H-covered AlN(0001) surface, reaction In(CH3)3(g) + H* → In(CH3)2* + CH4(g) (exchange with a surface group; the molecule's C atom bonds to the surface group's H atom, and the rest of the molecule stays on the surface) at a surface Al atom, 0.75 ML H coverage, 1.00 nm² surface cell by r2SCAN+rVV10 (remark: not checked against measurements; other bonds change too) => reaction energy with both reactants and products at infinite separation -3.18 eV
an adlayer of PF3 on Ni/Si-terminated NiSi(111), 1.16 nm² cell by RPBE//rev-vdW-DF2 (remark: not checked against measurements) => average E_ads at 0.9 adsorbates/nm², negative for exothermic adsorption -0.30 eV, average E_ads at 1.7 adsorbates/nm², negative for exothermic adsorption -0.27 eV, average E_ads at 2.6 adsorbates/nm², negative for exothermic adsorption -0.27 eV, average E_ads at 3.5 adsorbates/nm², negative for exothermic adsorption -0.15 eV, average E_ads at 4.3 adsorbates/nm², negative for exothermic adsorption 0.00 eV, average E_ads at 5.2 adsorbates/nm², negative for exothermic adsorption 0.24 eV
TaC [Fm-3m], randomly placed W atoms on Ta sites, 2.9 per 100 lattice sites, or 6% of the Ta sites, atoms at rest, averaged over directions by r2SCAN + Kubo-Greenwood on PBEsol geometries (remark: not checked against measurements) => residual (zero-temperature) resistivity 6.9 uOhm cm, residual resistivity per unit defect concentration 2.4 μΩ cm per % of sites
densified amorphous SiO2, one NO molecule, at one cell's bottleneck, in a ring of 8 Si and 8 O atoms, centred 1.93 Å from the nearest atom of the undisturbed glass, closest contact O to O 2.39 Å by r2SCAN on r2SCAN+rVV10 geometries (remark: not checked against measurements; the glass is a bond-switching model; the search can miss sites where the gas takes an electron or reacts) => activation energy for permeation, from the gas phase to the top of the easiest path through the glass 1.18 eV, activation energy for diffusion, from the most stable site to the top of the easiest path through the glass 1.28 eV